DFT results

Calculations on Na2MgThO4 (P2/m, No. 10) with r²SCAN yield a calculated minimum direct band gap of 4.18 eV. With r²SCAN+rVV10, we obtain for Ti3Ni3Sb4 (I-43d, No. 220) a calculated minimum direct band gap of 0.57 eV. Calculations on schafarzikite-type NiSb2O4 with r²SCAN yield a calculated minimum direct band gap of 1.86 eV. With r²SCAN, we obtain for MoF3 (P4/mmm) a calculated minimum direct band gap of 2.33 eV. With r²SCAN+U, we obtain for ScCrV2O6 (Ibca, No. 73) a calculated minimum direct band gap of 1.25 eV. Calculations on YInSe2 (R-3m, No. 166) with HSE06 yield a calculated minimum direct band gap of 2.13 eV, a ρ_calc of 5.24 g/cm^3 and a ΔE vs. competing phases of 36 meV atom⁻¹. With PBE, we obtain for rocksalt TmN (remark: 4f levels left out) a calculated minimum direct band gap of 0.64 eV. With HSEsol, we obtain for AgCuB2S4 (Pc, No. 7) a calculated minimum direct band gap of 3.62 eV and a ρ_calc of 4.49 g/cm^3.